When the electron-induced heterolytic cleavage CoCl2(NH2) → CoCl(NH2)⁺ + Cl⁻ in the gas phase is calculated with B2GP-PLYP-D3(BJ)//ωB97X-D3(BJ) (remark: not checked against measurements; an electronic state is unsure; a ground state's spin is unsure), the thermochemical threshold energy at 0 K is 7.61 eV.
We ran ωB97M-V//ωB97X-D3(BJ) on the gas-phase dissociative ionization e⁻ + Hhfac → CF3CCHC(O)CF3⁺ (rearranged) + OH + 2 e⁻ (parent molecule: hexafluoroacetylacetone (enol)) and found that its thermochemical threshold energy at 0 K is 13.58 eV.
When the gas-phase dissociative ionization e⁻ + Cu(acac)(PH3) → Cu(acac) + PH3⁺ + 2 e⁻ (acac: acetylacetonato) is calculated with r2SCAN-D4//ωB97X-D3(BJ) (remark: not checked against measurements), the thermochemical threshold energy at 0 K is 11.35 eV.
When dissociative electron capture by gaseous RhF2(OH) to form the RhF2⁻ anion and neutral OH is calculated with r2SCAN-D4//ωB97X-D3(BJ) (remark: not checked against measurements), the thermochemical threshold energy at 0 K is -0.07 eV.